DFT results

non-crystalline HfO<sub>2</sub> layer over a non-crystalline InGaZn<sub>4</sub>O<sub>7</sub> underlayer, O atom (bonded to 1 Ga at 1.88 Å, 2 Zn at 1.97 to 2.02 Å and 1 Hf at 2.30 Å; 2.6 Å from the defect's centre; 0.8 Å into the amorphous InGaZn4O7 from the interface) at an O vacancy with added F (charge +1; 1.8 Å into the amorphous HfO2 from the interface) in a stack; PBEsol ΔSCF on HSE06 geometries (remark: atoms' shifts narrowly missed their lab check; one small model of the interface); core-level O 1s binding-energy shift (relative to the mean line inside the amorphous InGaZn4O7 without the defect) 0.59 eV; initial-state part of the O 1s shift (relative to the mean line inside the amorphous InGaZn4O7 without the defect) 0.32 eV; final-state (screening) part of the O 1s shift (relative to the mean line inside the amorphous InGaZn4O7 without the defect) 0.27 eV
HfO<sub>2</sub>/SiO<sub>2</sub> bilayer on (001) silicon, Si atom (bonded to 2 O at 1.63 to 1.64 Å and 2 Si at 2.37 to 2.44 Å; 4.6 Å from the defect's centre; 0.2 Å into the Si from the Si/SiO2 interface at the channel's upper face) at interstitial H (charge +1; 0.9 Å into the Si from the Si/SiO2 interface at the channel's upper face) in a stack; r2SCAN ΔSCF on HSE06 geometries (remark: atoms' shifts narrowly missed their lab check; one small model of the interface; the frozen core made Si's shifts 12% too large in test molecules); core-level Si 2p binding-energy shift (relative to the mean line inside the Si without the defect) 2.30 eV
reaction MoO<sub>2</sub>Br<sub>2</sub>* + SiCl<sub>3</sub>* → MoO<sub>2</sub>Br* + SiBrCl<sub>3</sub>* on Mo/Si-terminated tetragonal MoSi<sub>2</sub>(110); rev-vdW-DF2 (remark: this method puts whole depositions too far uphill); reaction energy (each species adsorbed separately) 0.50 eV
zinc-blende ZnS (F-43m), Ag atom occupying a Zn lattice site, μ<sub>tot</sub>(q = +1) = 2 μB, μ<sub>tot</sub>(q = 0) = 1 μB; hybrid DFT (HSE06) (remark: such energies were too low in their lab check); vertical emission energy if radiative (electron capture at charge +1) 3.16 eV; vertical photoionization energy (hole release from charge +1) 0.21 eV